Task: estimate the HSE06 with spin–orbit coupling result for p-type carriers in monoclinic SiP2O7 (silicon pyrophosphate) (space group P21/c, No. 14).
Answer: Seebeck coefficient S at T = 900 K and doping concentration 1e+18 cm⁻³ 773 μV/K, Seebeck coefficient S at T = 900 K and doping concentration 1e+19 cm⁻³ 575 μV/K, Seebeck coefficient S at T = 900 K and doping concentration 1e+20 cm⁻³ 377 μV/K and Seebeck coefficient S at T = 900 K and doping concentration 1e+21 cm⁻³ 185 μV/K